Calculated properties

Q: What does DFT-r2SCAN give for a vacancy of S in zinc-blende ZnS (space group F-43m) (charge -2) (remark: such values missed their lab check, which had only other elements)?
A: The initial-state Zn 2p BE shift vs. the perfect crystal (avg. of 4 atoms, 1.9 Å from defect center) is -1.20 eV, the initial-state S 2p BE shift vs. the perfect crystal (avg. of 4 atoms, 3.6 Å from defect center) is -0.85 eV and the initial-state S 2p BE shift vs. the perfect crystal (avg. of 8 atoms, 3.9 Å from defect center) is -0.93 eV.